Computed values

the breaking of the Si-O bond in a cluster model of SiO2, Si(OH)F2-OSiH3, on reaction with OH⁻ in the aqueous phase (2 further explicit waters, etchant at 1 mol/L, associative path) was studied in ωB97M-V/C-PCM//B3LYP-D4 (remark: this method missed its lab check; the change with temperature is unreliable), where its log10 of the pseudo-first-order Eyring rate constant per bond in s⁻¹ at 80 °C and 1 mol/L etchant equals 4.9.
Within RPBE//rev-vdW-DF2, the reaction SiH2I2* → SiH2I* + I* on Si-terminated MnP-type RhSi(011) (axes b < a < c) precovered with 12.6 Si per nm² (1.58 nm² cell) (remark: the search may have missed a lower arrangement of the layer; the reactant is unbound in this method, so this means little) is found to have a barrier height from the adsorbed reactant to the transition state of 0.27 eV.
Within RPBE, an isolated Ag adatom on Ta(110) under 3% biaxial compressive strain (remark: not checked against measurements) is found to have a ΔE_hop, easy direction of 0.221 eV.
An O atom (bonded to 2 In and 2 Zn; 3.20 Å from the defect) at an O vacancy with one H 4.6 Å away (charge -1; as H on metal; the missing O was bonded to 3 In and 1 Zn; the metals nearest to the vacant site are In at 1.7 Å, In at 2.3 Å, In at 2.5 Å, In at 2.5 Å and Zn at 3.5 Å) in amorphous In-Zn oxide (In:Zn = 1:1) was studied in LAK on r2SCAN geometries (remark: such values missed their lab check; a learned potential made the glass; it may ionize in a larger cell; metals trap two of the electrons, and in HSE06 such forms are almost never as stable as charge +1; the sign means little, as η is near 1), where its ¹⁷O C_Q equals -1.76 MHz.
H at an interstitial site in amorphous In-Al oxide (In:Al = 2:1 at. ratio) (mean over sites, Fermi level at the conduction band minimum, against ½H2) was studied in DD-PBE0 (remark: a learned potential made the glass; not checked against measurements), where its energy of formation for charge state +1 equals -0.19 eV and its E_form at charge -1 (only hydride sites included at charge -1) equals 0.52 eV.
The etch reaction AlF3(s) + 2 iPrOH(g) → AlF(OiPr)2(g) + 2 HF(g) of AlF3 (bulk) in R-3c was studied in ωB97M-V//r2SCAN+rVV10 (remark: only r2SCAN+rVV10 has a lab check's verdict), where its overall energy of reaction per atom etched equals 4.17 eV.
Randomly placed Co atoms on Ni sites in nickel disilicide in No. 225 (12.1 per 100 lattice sites, or 36% of the Ni sites, atoms at rest, averaged over directions) was studied in r2SCAN + Kubo-Greenwood on PBEsol geometries (remark: the extrapolation to zero broadening is over 20% unsure; the cells have too few levels near the Fermi level for a sure extrapolation; unreliable and perhaps mostly an artifact, as the method gives even the perfect crystal a sizable resistivity; functionals differ widely on it), where its residual resistivity ρ_0 equals 3.0 μΩ·cm and its residual resistivity per unit defect concentration equals 0.25 μΩ cm per % of sites.
Within HISS + one-dimensional multiphonon theory with HSE06 coupling, a substitutional As impurity at the Zr site in monoclinic zirconium dioxide in No. 14 (net spin 1 μB at charge 0 and 0 μB at charge -1) (remark: one charge is never the lowest (negative U); depends on where the coupling is taken; such values missed their lab check badly, and real capture can be far faster) is found to have a σ_n (direct multiphonon, 300 K, q = 0) of 2.1e-24 cm².
Within DFT (PBEsol), polar orthorhombic (Pca21) ZrO2 with Sr on 6.25% of the cation sites and Mo on 6.25% of the cation sites (stress-free, one quasi-random Zr28Sr2Mo2O64 cell, uniform polarization reversal through the tetragonal structure) (remark: the same calculation in r2SCAN+rVV10 missed its lab check; probably an upper bound; real films switch at far lower fields) is found to have an intrinsic E_c from the steepest slope of the path (forward) of 8.4 MV/cm and a backward intrinsic coercive field (maximum-slope estimate from the switching path) of 8.9 MV/cm.
Within TASK on r2SCAN+rVV10 geometries, γ-InSe (R3m) doped with Br on 6.25% of the Se sites (1.1×10²¹ cm⁻³) (bulk layered crystal, periodic array of neutral dopants, site beside 3 In (in its layer's upper half, along z), at the undoped r2SCAN+rVV10 lattice, site symmetry 3m, no spin-orbit coupling) (remark: not checked against measurements; another form is close in energy, and other methods may prefer it; its carriers are neither clearly free nor bound) is found to have a CBM weight on Br of 2.5 % and an exchange splitting of the conduction band minimum (minority minus majority spin) of -0.084 eV.
Mg at the coincidence boundary between Cu (001) and TiN (001) (substituting for Cu 3.0 Å from the interface plane, one solute atom per 0.83 nm², matched at 13:9 surface cells, rotated by 33.7°, TiN strained by 1.5% and 1.5%) was studied in DFT (r2SCAN) (remark: not checked against measurements; an idealized interface, with no sites tried inside the TiN), where its segregation energy ΔE_seg from a bulk Cu substitutional site (negative if bound) equals -0.48 eV.
A Si self-interstitial in diamond cubic silicon (net spin 0 μB at charge +2 and 1 μB at charge +1) was studied in hybrid DFT (HSE06) (remark: one charge is never the lowest (negative U); from an extrapolated curve; such values missed their lab check), where its ΔE_rel at q = +1, initial geometry q = +2 equals 0.22 eV and its HR factor, q = +1, starting at the q = +2 geometry equals 12.
The band of the bend of OH bonded to Ga and In (mixed with the bend of OH bonded to two Zn; the lower in wavenumber of 2 such; one mode per cell) at the reacting site before the step O-SiH3* + H2O → O-SiH2(OH)* + H2 (earlier: SiH3(NiPr2) binds at O-H and loses NiPr2 as HNiPr2) on a-InGaZnO4 terminated by OH at an areal density of 6.9 nm⁻² (1.2 nm² cell) was studied in rev-vdW-DF2 (remark: not checked against measurements; one small patch, and a learned potential made the glass), where its IR intensity per cell with the field normal to the surface equals 2.4 km/mol.
Within r2SCAN with a full core hole, an O atom (neighbours Ga at 1.79 Å (which has 4 O), In at 2.10 Å (6 O), In at 2.13 Å (6 O)) in amorphous InGaO_x (In/Ga = 2/1) (defect-free, quenched sample 3, 1 eV broadening, energy scale calibrated to ZnO's measured peak) (remark: such values missed their lab check; a learned potential made the glass) is found to have an oxygen K-edge photoabsorption onset (defined by σ reaching 0.25 Mb) of 532.06 eV, a normalized first moment of the O K-edge XAS spectrum over 528–548 eV of 538.58 eV, a position of the 1st of 3 absorption peaks at the O K edge of 534.1 eV, an O K-edge absorption peak energy (2nd of 3 peaks) of 537.6 eV and an E_peak (O K-edge absorption, peak 3 of 3) of 543.8 eV.
Within DFT (r2SCAN), a free-standing 2.05 nm diameter [110] nanowire of gold in No. 225 (55 atoms per repeat, 300 K, current along the wire) (remark: not checked against measurements) is found to have a G_ball of 36.0 G₀, a conductance per unit cross-section in the ballistic limit of 0.842 ×10¹⁵ S/m², a (G_bal/A)/(G_bal/A)_bulk of 0.933 and a CRTA conductivity divided by the bulk value at identical τ of 0.843.
Within DFT (LDA), a bilayer of GaSe-type Ga2SSe (Se-Ga-Ga-S from the bottom) on SnS2 in AbC AccA stacking (sites lettered from the bottom, anions in capitals, strained to a common lattice) (remark: not checked against measurements) is found to have a valence-band maximum (VBM) vs. vacuum above the slab of -6.169 eV and a conduction-band minimum (CBM) measured from the upper-surface vacuum level of -5.478 eV.
Within rev-vdW-DF2, inward O diffusion at the δ-Ni2Si(100) surface with Ni termination (axes b < a < c, 1.9 O atoms/nm², from its most stable site up to 2.15 Å deep to that 2.15 to 4.3 Å deep) (remark: not checked against measurements; a whole plane shifted sideways, so it may depend on the slab's size; a lower route may have been missed; not the effective barrier, as the route passes a lower minimum that would trap the atom) is found to have a saddle-point energy relative to the initial site, ZPE not included of 1.46 eV.
Within hybrid DFT (HSE06), Cl on O's site in amorphous In-Ga-Zn oxide (In:Ga:Zn = 10:1:1) (remark: a learned potential made the glass; not checked against measurements; the sites that gave a value needn't be typical; some of the neutral vacancies are shallow in r2SCAN, and may ionise in a larger cell) is found to have a standard deviation over sites of the Fermi level, counted upwards from the conduction band minimum, at which the ion takes two electrons and parts into a neutral O vacancy and a distant ion (charge +1) of 0.68 eV.
A pair made of a substitutional N impurity at the O site and a substitutional Ge impurity at the Al site in sapphire (aluminum oxide) (charge -1, spin 1/2, about C1 symmetry, nucleus: O with 3 Al at 1.82 to 1.95 Å and 1 Ge at 2.21 Å, 2.21 Å from the atom with the most spin) was studied in r2SCAN on HSE06 geometries (remark: this charge is never the stable one; in a test radical the isotropic part was over 25% off the all-electron value), where its ¹⁷O isotropic hyperfine coupling constant equals -57.4 MHz and its anisotropic part b of the ¹⁷O hyperfine interaction (A∥ = a_iso + 2b) equals -8.90 MHz.
A pair made of a substitutional Ta impurity at the Hf site and a substitutional La impurity at the Hf site in monoclinic hafnia (in its lowest form at each charge) was studied in hybrid DFT (HSE06) (remark: not checked against measurements), where its algebraically smallest eigenvalue of P_ij, the elastic dipole tensor, in the 0 charge state (positive if the crystal expands) equals 8.8 eV, its second-largest principal component of the elastic dipole tensor for charge state 0 (positive if the defect expands the lattice) equals 15.2 eV and its highest principal component of the elastic dipole tensor, P_max (charge state 0, positive for expansion of the host) equals 18.9 eV.
CdTe (F-43m) with Na on 3.12% of the Cd sites (4.5×10²⁰ cm⁻³) (periodic array of neutral dopants, at the undoped r2SCAN+rVV10 lattice) was studied in DFT (r2SCAN) (remark: not checked against measurements), where its average relative lattice constant change expected on relaxing the supercell equals 0.089 %, its solute lattice expansion coefficient (linear strain per solute number density) equals 1.97 Å^3 and its computed lattice-strain component of ΔE_g upon doping equals -0.009 eV.
A substitutional Pd impurity at the Al site in ordered Ga0.125Al0.875N in No. 8 (an ordered alloy, on the 2a site with 4 N neighbours at a mean 1.90 Å) was studied in hybrid DFT (HSE06), where its 300 K emission peak width (FWHM) for capture of a CBM electron by the 0 charge state equals 0.53 eV.
heavily doped BP (F-43m) with 1.56% substitution of B by Sn ([Sn] = 6.7×10²⁰ cm⁻³) (periodic array of neutral dopants, at the undoped r2SCAN lattice, no spin-orbit coupling) was studied in HSE06 on r2SCAN geometries (remark: not checked against measurements), where its Fermi level position above the CBM equals 0.178 eV.
the aqueous cleavage of the Si-Si bond of SiF3-SiF3 (a cluster model of silicon) by HF (3 further explicit waters, etchant at 1 mol/L, associative path) was studied in ωB97M-V/SMD//B3LYP-D4 (remark: this method missed its lab check; rough, as its top isn't a saddle), where its largest free energy barrier at 25 °C measured from the reactants or any preceding minimum equals 59.6 kJ mol⁻¹, its log10 of the pseudo-first-order Eyring rate constant per bond in s⁻¹ at 25 °C and 1 mol/L etchant equals 2.4 and its log_10 of the second-order transition-state theory rate constant per bond in M⁻¹ s⁻¹ (25 °C, dilute limit) equals 8.6.
Within DD-PBE0, oxygen interstitial (O_i) in a-In-Ga-Zn-O with In:Ga:Zn = 5:1:6 (at a site where it rests at charge 0 as a peroxide ion, with O bonded to In at 2.17 Å, Zn at 2.21 Å, In at 2.55 Å, and O bonded to In at 2.13 Å, In at 2.38 Å, In at 2.41 Å) (remark: a learned potential made the glass; not checked against measurements, and a related check on crystals missed; one site in one model) is found to have an E_c − ε(0/2−) of 1.08 eV and an ε(0/2−) − E_v of 1.74 eV.
A pair made of H at an interstitial site and a substitutional Y impurity at the La site in hexagonal lanthana (charge -1) was studied in DFT (r2SCAN) (remark: such values missed their lab check), where its initial-state O 1s BE shift vs. pristine bulk (one atom, 0.2 Å from defect center) equals -0.16 eV, its initial-state O 1s BE shift vs. pristine bulk (one atom, 2.7 Å from defect center) equals -0.19 eV, its ΔE_B(O 1s) relative to the perfect crystal (initial state, mean of 2 atoms 2.9 Å from the defect centre) equals -0.09 eV, its initial-state O 1s BE shift vs. pristine bulk (one atom, 3.2 Å from defect center) equals -0.14 eV, its ΔE_B(O 1s) relative to the perfect crystal (initial state, mean of 2 atoms 3.8 Å from the defect centre) equals -0.11 eV and its ΔE_B(O 1s) relative to the perfect crystal (initial state, mean of 2 atoms 4.1 Å from the defect centre) equals -0.11 eV.
Within PW6B95-D3(BJ)//ωB97X-D3(BJ), the gas-phase formation of B(CH3)2(OCH3) and CH4 from B(CH3)3 and CH3OH by protonolysis (remark: the same calculation in ωB97M-V missed its lab check on activation energies) is found to have an enthalpy of activation at 298 K (singlet pathway, from separated reactants) of 77.8 kJ mol⁻¹.
H3PO4-mediated Ge–O cleavage of Ge(OH)3-OSiH3 in water (cluster model for the oxide of SiGe) (6 further explicit waters, etchant at 1 mol/L, an alternative to the lowest path found, associative path) was studied in LC-ωPBE-D3(BJ)/SMD//B3LYP-D4 (remark: this method missed its lab check), where its largest free energy barrier at 25 °C measured from the reactants or any preceding minimum equals 54.0 kJ mol⁻¹.
N absorbed interstitially just beneath the CoSi(100) surface with Co/Si termination (1.3 N atoms/nm², most stable site 2.15 to 4.3 Å deep) was studied in RPBE on rescaled rev-vdW-DF2 geometries (remark: the same calculation in rev-vdW-DF2 missed its lab check on pure metals), where its energy referenced to nitrogen adsorbed on the surface equals 2.38 eV.
The reaction GaCH3(g) → GaCH3* (adsorption of a growth species) on clean (110)-oriented AlSb surface (1.61 nm² cell) was studied in RPBE//r2SCAN+rVV10 (remark: not checked against measurements), where its adsorbate binding energy E_b (negative if bound) equals -1.15 eV.
The etch step (*O)2SiF2 + HF(g) + NH3(g) → (*O)SiF3 + *OH + NH3(g) (HF breaking the Si-O back bond, with NH3 as the proton's relay; once the site has reacted with 1 HF) on non-crystalline SiO2 with free OH at an areal density of 1.4 nm⁻² (at the Si that starts bonded to F at 1.58, F at 1.58, O at 1.59 and O at 1.60 Å, whose 1.60 Å bond breaks, 1.45 nm² cell) was studied in RPBE//r2SCAN+rVV10 (remark: not checked against measurements; one patch of a glass that a learned potential made; one site of one small amorphous model; the surface is metastable, as it has a lower form), where its reaction energy from separated reactants to separated products equals -0.12 eV, its energy of reaction for the most favourable site examined, with reactants and products at infinite separation equals -0.59 eV and its ΔE_rxn from isolated reactants to adsorbed products (before desorption) equals -0.40 eV.
a T-phase (P4mm) KNbO3 (001) layer between two grounded Au (001) contacts (16 cation planes thick, ending in NbO2 below and KO above, fcc Au strained to fit the film, abrupt single-domain model, polarized toward the top interface, reached by spontaneous reversal from the opposite polarity, planes counted from the interface that the polarization points away from) was studied in r2SCAN+rVV10 (remark: not checked against measurements), where its DOS at the Fermi level in cation layer 7 equals 1.2e-05 per eV per cation, its DOS at the Fermi level in cation layer 8 equals 5.9e-08 per eV per cation, its DOS at the Fermi level in cation layer 9 equals 7.1e-06 per eV per cation, its DOS at the Fermi level in cation layer 10 equals 3.5e-08 per eV per cation, its DOS at the Fermi level in cation layer 11 equals 8.3e-05 per eV per cation and its DOS at the Fermi level in cation layer 12 equals 4.4e-07 per eV per cation.